DFT results

- gaseous TiBr3: PBE0-D3(BJ) interatomic distance between the central titanium atom and the bromine atom of the ligand 2.337 Å, central Ti atomic charge from intrinsic atomic orbitals 1.10 e, Bader partial charge on the Ti centre 1.71 e
- gaseous TiBr: PBE0-D3(BJ) interatomic distance between the central titanium atom and the bromine atom of the ligand 2.403 Å, central Ti atomic charge from intrinsic atomic orbitals 0.54 e, Bader partial charge on the Ti centre 0.70 e
- gas-phase silylation reaction TiBr4 + Si2H6 → Ti(SiH3)Br3 + SiH3Br: ωB97X-D3(BJ) internuclear separation of the reacting Ti–Br bond in the first reactant 2.30 Å, Mayer bond order in reactant 1 of the Ti–Br bond involved in the reaction 1.24, Hirshfeld atomic charge on titanium in reactant 1 0.30 e, interatomic distance of the second reactant's Si–Si bond involved in the reaction 2.33 Å, Si–Si Mayer BO (reacting bond of reactant 2) 0.95, partial atomic charge (Hirshfeld) on the reacting silicon of the second reactant 0.2 e